DFT results

| compound | symmetry | system | method | remark | result | experiment |
|---|---|---|---|---|---|---|
| monoclinic Nd2O2(O2) | C2/m | temperature: 300, carriers: electrons, doping: 19 | r²SCAN's bands with HSE06's correction to the gap (with spin-orbit coupling) | 4f levels left out | calculated electronic band gap E_g with SOC included 5.27 eV | - |
| orthorhombic NaTiF4 | Pbcn | - | r²SCAN+U | - | mass density 3.08 g cm⁻³; signed distance to the hull of all other phases (positive above) -24 meV/atom | - |
| orthorhombic Sc2SnTe4 | Pnma | - | r2SCAN | - | volume 31 A^3/atom | - |
| monoclinic MnNi5 | C2/m | - | r2SCAN | - | shear modulus G 94 GPa; Young's modulus of elasticity 242 GPa | - |
| Hf2ZrGeO8 | I-42m | - | r2SCAN | - | total magnetic moment per atom 0.0 μ_B/atom | - |
| tetragonal MgPdZn2 | I4/mmm | - | r²SCAN+rVV10, from the Fermi surface | - | mean plasma frequency 6.90 eV | - |
| LaRhGe2 | Cmcm | - | r2SCAN | - | line resistivity at 8 nm linewidth and 300 K (square cross-section, r2SCAN) 29.7 μΩ cm | - |
| Na2PtSe2 | Cmc21 | (001) surface | r²SCAN+rVV10 | - | E_surf 0.3 J/m^2 | - |
| tetragonal BaSe3 | P-42_1m | - | AMSET (on r²SCAN's bands) | - | electron mobility in the photodiode 20.8 cm2/V·s; μ_p in the photodiode 3.6 cm2/V·s | - |
| cubic Gd3In5O12 | Ia-3d | - | r2SCAN | - | mass density 7.33 g cm⁻³; signed distance to the hull of all other phases (positive above) 82 meV/atom; cohesive energy 5.38 eV per atom | - |
| B1 ScAs | - | - | r²SCAN, from the Fermi surface | - | mean plasma frequency 2.62 eV | - |
| TaPt | Pmma | - | PBEsol | - | electrical resistivity of a square nanowire 8 nm wide at room temperature (with SOC) 16.2 μΩ cm | - |
| InGa2AlO6 | Pna21 | (013) surface | r2SCAN | may be polar | E_surf 1.5 J/m^2 | - |
| Ca2La8Cr5Ti5O30 | P-1 | - | r²SCAN+U | the crystal is unstable | negative of the reaction energy with ice 1.36 eV per molecule | - |
| monoclinic Pb2TiO(AsO4)2 | C2/c | - | HSE06 | - | calculated E_g (direct) 3.73 eV; mass density 6.66 g cm⁻³; signed distance to the hull of all other phases (positive above) 21 meV/atom | - |
| defect chalcopyrite ZnGa2Se4 | I-4 | - | r²SCAN+rVV10 | - | mass density 5.21 g cm⁻³; signed distance to the hull of all other phases (positive above) -28 meV/atom; cohesive energy 3.41 eV per atom | density 5.21 g/cm³ (defect chalcopyrite, structure assignment uncertain) |